Calculations on H_i near the m-ZrO$_{2}$(001)/a-SiO$_{2}$ interface (depth of 0.7 Å in amorphous SiO$_{2}$ from interface 1, 1 O neighbor(s) in charge state +1, 1 Si neighbor(s) in charge state -1) with TASK (remark: one site in one model; a metastable level in HSE06; the same calculation in HSE06 missed its lab check) yield a defect level (0/-1) measured from the valence band edge of monoclinic ZrO$_{2}$ of 1.64 eV.